DFT results

compound; symmetry; system; functional; remark; isotropic ⁹¹Zr hyperfine coupling a [MHz]
zircon (ZrSiO₄); -; (v_O–F_O) defect complex, charge 0, spin 1/2, about Cs symmetry, nucleus: Zr with 7 O at 2.08 to 2.29 Å and 1 F at 2.09 Å, 4.37 Å from the atom with the most spin; r2SCAN on HSE06 geometries; "hardly checked against measurements for such a metal; this charge is never the stable one; much of the isotropic part may be the PAW potential's error; the isotropic part is numerically unsure by about 3 MHz; the orbital term is left out, and may be large; the isotropic part lacks core polarization; in a test radical the isotropic part was over 25% off the all-electron value"; -8.77
monoclinic ZrO2; P21/c; Ta on Zr's site next to a vacancy of O, charge 0, spin 1/2, on the O site with 4 Zr at a mean 2.21 Å, about C1 symmetry, nucleus: Zr with 6 O at 2.04 to 2.31 Å, 3.32 Å from the atom with the most spin; PBEsol on HSE06 geometries; "hardly checked against measurements for such a metal; the isotropic part is numerically unsure by about 3 MHz; the isotropic part lacks core polarization"; 5.16
ZrHfO₄; Pc, No. 7; (La_Hf–C_O) defect complex, polar orthorhombic phase, Hf and Zr in alternate (001) planes, charge 0, spin 1/2, on the O site with 2 Hf and 2 Zr at a mean 2.19 Å, about C1 symmetry, nucleus: Zr with 7 O at 2.00 to 2.58 Å and 1 C at 2.15 Å, 2.15 Å from the atom with the most spin; DD-PBE0 on HSE06 geometries; "this charge is never the stable one; the isotropic part is numerically unsure by about 3 MHz; the isotropic part lacks core polarization"; 9.03